Calculated properties

Formula, System, Method, Remark, Result
the Σ27 (115)[1-10] symmetric tilt grain boundary in bcc Ta, -, DFT (PBEsol), not checked against measurements; may depend on the cell's size, work of separation of the interface 4.43 J/m2
fcc Rh Σ5 (670)/(9-20)[001] ATGB, -, RPBE, not checked against measurements, work of separation of the interface 3.04 J/m2
CsCl-type RuAl(110) / 12.7 N atoms nm⁻² / CsCl-type RuAl(110), "layers listed bottom to top, close-packed directions aligned", DFT (r2SCAN), this method missed its lab check; an idealized interface; it has moments that may be an artifact; a lower structure may exist, work of separation W_sep at the weakest plane 3.06 J/m2
the L10 TiAl(101) / 2.9 O atoms per nm² / L10 TiAl(101) junction, "listed from the bottom up, close-packed rows parallel, the two leads aligned", DFT (r2SCAN), this method missed its lab check; an idealized interface, work of separation W_sep at the weakest plane 2.96 J/m2